Compound; Space group; System; Theory; Change in relaxation volume upon pair formation [Å3]; max. displacement of a matrix atom [angstrom]; Partial charge on copper from Bader analysis [e]; Shortest copper-aluminum distance [angstrom]; Cu off-site displacement [angstrom]; Partial charge on sulfur from Bader analysis [e]
Al; #225; defect pair of copper and off-center sulfur, each replacing one aluminum atom,, 108-site supercell, 3.86 Å apart, on lattice sites 3.99 Å apart, sharing 2 host neighbours, S beside 3 Al; r2SCAN; 0.2; 0.17; -0.83; 2.74; 0.06; -1.81